Simulation summary

Q: What does r²SCAN give for Sc3RhAl3Ge2 (space group P-62m)?
A: The Fermi-level density of states is 0.30 per eV per atom.